Simulation summary

When B1 N1 (F-43m, cubic) is calculated with rSCAN (remark: doubtful: it includes the strain energy of another functional's geometry), the structural energy difference relative to the P63/mmc form is 67.11 meV per atom.